First-principles data

formula & system & method & remark & Ga Bader charge (ground state) [e] & Bader charge of Ga with the core hole (hole charge included) [e] \\
\hline
pristine am-InGaZnO4 surface & surface Ga atom (bonded to 3 O, and to N of the adsorbate; 1.1 Å below the adsorbate-free surface's top heavy atom) beside intact adsorbed SiH(NMe2)3, at a coverage of 0.86/nm² & r2SCAN on r2SCAN+rVV10 geometries & one small patch, and a learned potential made the glass; at best metastable, as a reacted form is lower; a bond of the surface opens & 1.87 & 2.23 \\